Simulation summary

Task: estimate the DFT-r2SCAN result for CaMgScIn [F-43m].
Answer: cell length a 7.397 Å, crystallographic density Dx 3.679 g cm⁻³ and mean nearest-neighbour distance 3.203 Å